Q: What does r²SCAN give for Ga<sub>2</sub>Al<sub>2</sub>AsSb<sub>3</sub> [R3m] (-2.25% strain along [0001], no Poisson relaxation)?
A: The CBM effective mass is 0.20 m₀.

Task: estimate the GGA-PBEsol result for CaBrCl [P2/m] (-1.2% biaxial strain in the (001) plane).
Answer: CBM effective mass 0.67 m₀